1. Cs4HClBr2 [No. 10], I_Br (site 2 of 2), substitution level 1/8: HSE06 unit cell dimension a 8.689 Å, b 5.017 Å, unit cell dimension c 8.732 Å, average bond length at the dopant site (6 nearest neighbors) 3.806 Å, relative change in mean atomic volume 0.994 %
2. Ti2MnFePt2Ga2 [No. 115], vanadium replacing manganese, substitution level 1/4: PBEsol unit cell dimension a 4.250 Å, unit cell dimension c 6.038 Å, average bond length at the dopant site (8 nearest neighbors) 2.660 Å, relative change in mean atomic volume 1.042 %
3. TiNi3Al4 intermetallic [No. 139]: r²SCAN unit cell dimension a 3.894 Å, unit cell dimension c 13.72 Å, theoretical density 5.298 g/cm3, average nearest-neighbor distance 2.470 Å, shortest interatomic contact 2.393 Å
4. IrCo6 intermetallic [No. 187], Mn_Ir, with 25% manganese: PBEsol (remark: doubtful) unit cell dimension a 2.522 Å, unit cell dimension c 27.82 Å, average bond length at the dopant site (12 nearest neighbors) 2.458 Å, relative change in mean atomic volume -1.809 %
5. cadmium zinc sulfide (CdZn6S7) [No. 160], Bi_Zn (site 2 of 6), substitution level 1/18: r²SCAN unit cell dimension a 3.889 Å, unit cell dimension c 66.99 Å, average bond length at the dopant site (4 nearest neighbors) 2.806 Å, relative change in mean atomic volume 2.793 %
6. LiScPdSn [F-43m], Tl substituting for Sn, 1 in 8: r²SCAN unit cell dimension a 6.503 Å, average bond length at the dopant site (8 nearest neighbors) 2.834 Å, relative change in mean atomic volume 0.427 %
7. ScAgTl2F6 [I4/m]: HSE06 unit cell dimension a 6.253 Å, unit cell dimension c 9.017 Å
8. kesterite Cu2ZnGeS4 [I-4], Hf substituting for Cu (site 1 of 2), 1 in 10: r²SCAN unit cell dimension a 5.349 Å, unit cell dimension c 10.76 Å, average bond length at the dopant site (4 nearest neighbors) 2.405 Å, relative change in mean atomic volume 3.883 %